Simulation summary

When HgPb2ZnSeTe3 in Pmm2 is calculated with HSE06, the calculated direct band gap is 0.846 eV.